According to a collision-limit estimate on CCSD(T)//PBE0-D3(BJ), the gas-phase reaction BiCl2I → BiCl2 + I (remark: not checked against measurements) has a log10 of the upper-bound first-order rate constant (s⁻¹) in the high-pressure limit at 200 °C of -4.6, a log10 of the upper-bound first-order rate constant (s⁻¹) in the high-pressure limit at 300 °C of -1.0 and a log10 of the upper-bound first-order rate constant (s⁻¹) in the high-pressure limit at 400 °C of 1.6.

At the HSE06 level, missing O atom near the interface of amorphous SiO₂ with amorphous InGaZnO₄ (z = 1.6 Å into a-SiO₂ (z = 0 at interface 1), bonding neighbors: 2 Si, 1 Zn) (remark: one site in one model; one charge is only metastable; a nearby site is lower; a lower state of another sort isn't counted; this method missed its lab check) shows a +2/+1 CTL referenced to the VBM of amorphous InGaZnO₄ of 5.02 eV, a trap depth below the conduction band of amorphous InGaZnO₄, +2/+1 transition of -2.39 eV, a +2/+1 CTL referenced to the VBM of amorphous SiO₂ of 5.50 eV and a trap depth below the conduction band of amorphous SiO₂, +2/+1 transition of 1.97 eV.

At the r2SCAN+rVV10 level, an isolated Cu adatom on Ta(110) (remark: this method missed its lab check on metal adatoms) shows an adsorption energy relative to the free atom (negative = bound) of -4.114 eV.

According to r2SCAN-D4//ωB97X-D3(BJ), the gas-phase reaction Hf(N(CH3)2)3Cp + HOSiH2OSiH2OH → Hf(OSiH2OSiH2OH)(N(CH3)2)3 + CpH (second reactant: a molecular model of a pair of neighbouring silanols; surface modeled: silica) (remark: not checked against measurements; the new group bends back onto the metal, which a surface may not allow; a species has a lower, rearranged form) has an enthalpy of reaction at 298 K of -47.5 kJ mol⁻¹.

According to RPBE ΔSCF on r2SCAN+rVV10 geometries, a Cl atom (bonded to Si, and to Ir of the surface; Cl-Si 2.43 Å, Cl-surface Ir 2.42 Å; one of 2 alike) of intact adsorbed SiHCl3 on clean (111) surface of iridium (at a coverage of 0.98/nm²) (remark: its lab check passed, but had no case like this; partly dissociated, with a bond stretched by over 18%; at best metastable, as a reacted form is lower) has a binding energy of the Cl 2p3/2 photoemission line (zero at the Fermi level, calibrated using one measured line) of 198.15 eV.

At the rev-vdW-DF2 level, the reaction CHCC* → CH* + C2* on Mo/Si-terminated tetragonal MoSi2(110) (remark: this method missed its lab check; the saddle has no imaginary mode on a rigid slab; a much lower path may exist) shows an activation energy (Ea) relative to the adsorbed reactant state of 1.28 eV.

At the r2SCAN+rVV10 level, an isolated slab with 6 metal-atom layers built from bulk ferroelectric Pca21 Hf₀.₅Zr₀.₅O₂ in the (010) orientation (c as the polar axis, Hf layers alternating with Zr layers, each surface carrying 1 adsorbed H₂O per 27 Å²) (remark: not checked against measurements) shows a mean metal–ligand bond length of surface OH species attached to 2 metal centres of 2.10 Å and an average Bader charge of surface OH bonded to 2 cations of -0.66 e.

According to r2SCAN-D4//ωB97X-D3(BJ), the gas-phase dissociative ionization e⁻ + InF3(NHMe2) → InF2(NHMe2) + F⁺ + 2 e⁻ (remark: not checked against measurements) has a thermochemical threshold Eth(0 K) of 22.26 eV.

At the PBEsol on HSE06 geometries level, the V_{Al}–Hᵢ center in alpha-Al₂O₃ (R-3c) (charge 0, spin 1, about C1 symmetry, nucleus: Al with 6 O at 1.82 to 1.99 Å, 4.91 Å from the atom with the most spin) (remark: the ground state is unsure; the isotropic part lacks core polarization) shows a ²⁷Al isotropic hyperfine coupling constant of -8.38 MHz and a b(²⁷Al) = (A∥ − A_iso)/2 of 0.44 MHz.

At the HISS level, H interstitial in amorphous In-Ga-Zn-O (In:Ga:Zn = 1:1:2) (remark: a learned potential made the glass; not checked against measurements) shows a standard deviation among samples of the +1/-1 charge-state transition level, taking the energetically most favourable site for each charge and only hydridic H at charge -1 of 0.13 eV.

At the harmonic transition-state theory on optB88-vdW//rev-vdW-DF2 level, SiH₃I(ads) → SiH₃(ads) + I(ads) on Si-terminated TaSi₂(10-12) (remark: the same calculation in rev-vdW-DF2 missed its lab check on barriers; the surface itself rearranges; it probably has a faster way to split; the saddle is mainly another motion than the bond's breaking) shows a log10 of the backward rate constant in site⁻¹ s⁻¹ at 300 °C and unit coverages of 0.1.

At the r2SCAN+rVV10 level, HF adsorbed on a bare GaP(110) slab (0.80 intact molecules per nm²) (remark: this method missed its lab check) shows an E_slab+ads − E_slab − E_ads,free of -0.67 eV.

At the r²SCAN level, Cr interstitial at the 90° Shockley partial dislocation in Si (Fd-3m) (Burgers vector 1/6⟨112⟩, line along ⟨110⟩, glide plane (111), core structure: glide set, with the single-period reconstruction, one defect per 15.4 Å of line) (remark: not checked against measurements) shows a charge transition level ε(+1/0) at the dislocation core, relative to the bulk VBM of 0.41 eV and an ε(+1/0) − E_VBM in the bulk of 0.71 eV.

According to PBE0-D3(BJ), the gas-phase reaction TiCl3(NH2) → TiCl3 + NH2 has a Ti-N internuclear distance to the outgoing ligand in the undissociated reactant of 1.839 Å, a total Mayer-Wiberg bond order to the leaving ligand of 1.21, a relaxed force constant of the cleaved bond, before cleavage of 388 N/m, a net charge on the dissociating ligand in the undissociated reactant from Bader analysis of -0.41 e and a De to unrelaxed fragments of 359 kJ mol⁻¹.

At the r2SCAN+rVV10 level, the reaction Si-N + H2O → Si-OH + H-N of one molecule with one Si-N bond in Si₄₄N₆₂H₂₆ model of a-SiN:H with 20% hydrogen content (bond selected as typical, Si–N distance 1.76 Å, first shell of 4 N for the attacked Si and 3 Si for the leaving N, Si–N–Si angles involving the bond 120°, 122°) (remark: barely checked against measurements; the glass is a bond-switching model; probably about 0.2 eV too low, to judge by coupled cluster on molecules; the attacked bond doesn't fully break) shows a barrier height ΔE‡ relative to the infinitely separated molecule and glass of 1.78 eV and an activation energy relative to the molecule's lowest-energy state next to the bond of 2.15 eV.

According to RPBE//rev-vdW-DF2, the reaction iPr-amd* + HI* → HiPr-amd* + I* on Cu(111) (HiPr-amd: N,N'-diisopropylacetamidine, iPr-amd: N,N'-diisopropylacetamidinate) (remark: probably too high; no saddle, as the path falls straight to the products) has a peak energy of the proposed reaction pathway with respect to the separately adsorbed reactants of 0.10 eV.

At the scalar-relativistic PBE0 level, an isolated neutral O–Na atom pair (head-on impact, CM-frame energies, lowest electronic state obtained) (remark: not checked against measurements) shows a minimum internuclear distance at a collision energy of 1 eV of 1.424 Å, a minimum internuclear distance at a collision energy of 3 eV of 1.340 Å, a minimum internuclear distance at a collision energy of 10 eV of 1.170 Å, a minimum internuclear distance at a collision energy of 30 eV of 0.905 Å, a minimum internuclear distance at a collision energy of 100 eV of 0.648 Å and a minimum internuclear distance at a collision energy of 300 eV of 0.4647 Å.

At the r2SCAN with HSE06 band edges level, the Fᵢ defect in zinc-blende AlP (F-43m) (growth conditions chosen to minimise the dopant's formation energy, F chemical potential -4.67 eV referenced to the element) (remark: a lower state may be missing; not checked against measurements) shows a ΔEf(q = +1) with the Fermi energy at the VBM of 1.98 eV, a ΔEf(q = -1) with the Fermi energy at the VBM of 3.33 eV and an E_form (EF at midgap) of 2.18 eV.

According to ωB97M-V/SMD//B3LYP-D4 with no outer waters, the aqueous conversion of [Cu(C3H4N2)(H2O)3]⁺ (roughly seesaw, singlet, ligand bound by 1 ring N, protonated at ring N) to [Cu(C3H4N2)(H2O)2]⁺ (T-shaped, singlet, ligand bound by 1 ring N, protonated at ring N) (balanced by liquid water; ligand, in any protonation state: pyrazole) (remark: not checked against measurements) has a ΔG°(25 °C) of -8.2 kJ mol⁻¹.

At the HSE06-D3(BJ)//r2SCAN+rVV10 level, the reaction O-Hf(NEtMe)3* + HCOOH → O-Hf(NEtMe)2(O2CH)* + HNEtMe (co-reactant's ligand exchange; following O-H* + Hf(NEtMe)4 → O-Hf(NEtMe)3* + HNEtMe; the grafted Hf is bonded to one O and one OH of the surface) on SiO₂(101) surface (α-cristobalite) bearing 4.9 OH/nm² as single silanols (slab model with a 1.63 nm² lateral cell) (remark: not checked against measurements; other bonds change too) shows a reaction energy after desorption of the gaseous product, relative to the separated reactants of -1.75 eV and a ΔE_rxn from the separated reactants to the adsorbed products, prior to desorption of -1.59 eV.

At the PBEsol level, indium-doped wurtzite AlN (8.33% of cation sites) ((0001) film, 0% biaxial strain, one Al₄₄In₄N₄₈ SQS, lowest-barrier unconstrained switching path found, 48 f.u.) (remark: not checked against measurements) shows an activation barrier for ferroelectric switching of 91.6 meV per formula unit.

At the r2SCAN with HSE06 band edges level, the Naᵢ defect in ZrSiO₄ (I4₁/amd) (atoms exchanged with reservoirs of the pure elements) (remark: a lower state may be missing; not checked against measurements) shows an E_form (EF at midgap) of 0.90 eV and an equilibrium charge state for a mid-gap Fermi level of 1 e.

According to r2SCAN-D4//PBE0-D3(BJ), the gas-phase reaction Ge(dmap)2 + H2O → Ge(OH)(dmap) + Hdmap (dmap: 1-dimethylamino-2-propoxo) (remark: not checked against measurements) has a reaction enthalpy at 298 K of 25.6 kJ mol⁻¹.

According to PBEsol, a lone ruthenium atom adsorbed on the (11-21) plane of its own hcp crystal (Ru) (ideal unreconstructed surface, larger cell, N_sites = 140) (remark: not checked against measurements; this ideal face wouldn't be stable in equilibrium) has a formation energy E_f, bulk reference of 0.12 eV.